DFT results

| Compound | Case | Theory | Remark | Result |
|---|---|---|---|---|
| uncharged 180° domain wall in an SnS-type monolayer of SnGeSe₂ (Ge and Se above, Sn and Se below) | inter-row starting position, two domain walls per 6 cells | r2SCAN+rVV10 | not checked against measurements; the wall may be at a saddle, and functionals differ widely | σ_DW (negative if stripe domains are more stable) 107.09 meV/Å; maximum polar displacement between domain walls normalized to the single-domain value 0.98 |
| an uncharged 180° domain wall in an SnS-type monolayer of Ge2STe (Ge and S above, Ge and Te below) | started on a row with an upper metal, two walls per 6 cells | r2SCAN+rVV10 | not checked against measurements; the wall may be at a saddle, and functionals differ widely | σ_DW (negative if stripe domains are more stable) 156.90 meV/Å; maximum polar displacement between domain walls normalized to the single-domain value 1.04 |
| uncharged 180° domain wall in a CuInP2S6-type monolayer of CuInP2Se6 | at +2% biaxial strain, started between two rows of mobile ions, two walls per 2 cells | DFT-PBEsol | not checked against measurements; the wall may be at a saddle, and functionals differ widely | σ_DW (negative if stripe domains are more stable) -3.02 meV/Å; maximum polar displacement between domain walls normalized to the single-domain value 1.02 |
| uncharged 180° domain wall in an SnS-type monolayer of Sn2STe (Sn and S above, Sn and Te below) | inter-row starting position, two domain walls per 10 cells | DFT-PBEsol | not checked against measurements; the wall may be at a saddle, and functionals differ widely | σ_DW (negative if stripe domains are more stable) 27.90 meV/Å; domain-wall width from the steepest row-to-row gradient 4.5 angstrom; maximum polar displacement between domain walls normalized to the single-domain value 0.99 |
| monolayer of SnS-type GeS containing an uncharged 180° domain wall | at +2% strain along the armchair axis with the other axis held, started between two rows, two walls per 6 cells | DFT (LDA) | not checked against measurements; the wall may be at a saddle, and functionals differ widely | σ_DW (negative if stripe domains are more stable) 71.68 meV/Å; maximum polar displacement between domain walls normalized to the single-domain value 0.92 |